Calculated properties

According to revTPSS, YInO3 [Pm] (remark: doubtful: it includes the strain energy of another functional's geometry) has an energy of mixing from Y2O3 and In2O3 in the P21/m structure of 22.47 meV/atom.